DFT results

When a sheet of MoSeTe (+1.5% biaxial strain in its plane) is calculated with RPBE (remark: doubtful), the mean density of states in a window of roughly ±0.2 eV centred on E_F is 0.196 states/eV per atom.

We ran DFT (PBE) on PdPtGeSi in Pm (in the PdNiGeSi lattice) and found that its mean density of states in a window of roughly ±0.2 eV centred on E_F is 0.258 states/eV per atom.

When Pd in Fm-3m is calculated with DFT (r2SCAN), the mean density of states in a window of roughly ±0.2 eV centred on E_F is 2.076 states/eV per atom, the mean magnitude of the group velocity on the Fermi surface is 2.880 10⁵ m/s, the shear modulus (VRH average) is 41.31 GPa, the modulus of elasticity (Hill average) is 115.4 GPa, the elastic constant C11 is 216.8 GPa and the elastic constant C12 is 170.9 GPa. In the lab, it shows a shear modulus of 48.3 GPa, a Young's modulus of 123 GPa (polycrystal, conventional grain size), a C11 of 234.1 GPa (fcc, 0 K) and a C12 of 173 GPa (fcc).

When ordered Ta0.5Nb0.5N in C2/m (+3% (001) biaxial strain, out-of-plane dimension fixed) is calculated with DFT (LDA), the mean density of states in a window of roughly ±0.2 eV centred on E_F is 0.204 states/eV per atom.

We ran DFT (PBEsol) on ordered Si0.5Ge0.125Sn0.375 in P2 (uniaxial ε_[010] = +3%, ε_⊥ = 0) and found that its mean density of states in a window of roughly ±0.2 eV centred on E_F is 0.048 states/eV per atom, its strain energy is 7.061 meV/atom and its uniaxial stress (+ tensile, − compressive) is 3.011 GPa.

We ran LAK on ordered Cs0.5K0.5Cr2As2 in C2/m (at 3 GPa) and found that its mean density of states in a window of roughly ±0.2 eV centred on E_F is 0.314 states/eV per atom.

When Mn2FeNi in P4/mmm is calculated with DFT (PBE), the mean density of states in a window of roughly ±0.2 eV centred on E_F is 0.943 states/eV per atom, the mean magnitude of the group velocity on the Fermi surface is 2.360 10⁵ m/s, the spin polarization ratio near the Fermi energy is 32.17 % and the highest spin magnetic moment among all atomic sites is 2.763 Bohr magnetons.

We ran DFT (PBEsol) on TiC in Fm-3m (in the ZrC lattice) and found that its mean density of states in a window of roughly ±0.2 eV centred on E_F is 0.186 states/eV per atom, its mean magnitude of the group velocity on the Fermi surface is 5.167 10⁵ m/s, its free-carrier plasma energy averaged over all directions is 3.230 eV and its direction-averaged ρλ is 25.97 10⁻¹⁶ Ω m².

When AlB2-type YB2 in P6/mmm (+1.5% uniaxial strain along [1-100], other dimensions held) is calculated with rSCAN, the mean density of states in a window of roughly ±0.2 eV centred on E_F is 0.281 states/eV per atom, the mean magnitude of the group velocity on the Fermi surface is 6.558 10⁵ m/s, the strain energy is 2.978 meV/atom and the uniaxial stress (+ tensile, − compressive) is 5.298 GPa.

We ran DFT (r2SCAN) on ZrNb3C2N2 in Pm and found that its mean density of states in a window of roughly ±0.2 eV centred on E_F is 0.530 states/eV per atom.

We ran r²SCAN+D3(BJ) on Ag2AuSn in P3m1 (+1.5% (0001) biaxial strain) and found that its mean density of states in a window of roughly ±0.2 eV centred on E_F is 0.311 states/eV per atom and its mean magnitude of the group velocity on the Fermi surface is 10.65 10⁵ m/s.

We ran BLYP on Fe2C in Pnnm (+1.5% biaxial strain in the (100) plane) and found that its mean density of states in a window of roughly ±0.2 eV centred on E_F is 0.821 states/eV per atom, its spin polarization ratio near the Fermi energy is -54.22 % and its highest spin magnetic moment among all atomic sites is 1.608 Bohr magnetons.